First-principles data

hydroxylated m-HfO$_2$(001) slab with 7.6 bridge-bonded OH per nm² of surface, N atom (in C9H24HfN3; bonded to 2 C and Hf, and to Hf of the surface) of the adsorbed product of the step O-H* + Hf(NEtMe)4 → O-Hf(NEtMe)3* + HNEtMe, surface concentration Γ = 0.95 nm⁻² by HSE06 ΔSCF on r²SCAN+rVV10 geometries (remark: its lab check passed, but had no case like this; the product may have lower forms) -> N 1s core-level binding energy (CLBE, from the surface's pre-adsorption vacuum level, aligned to one measured peak) 402.86 eV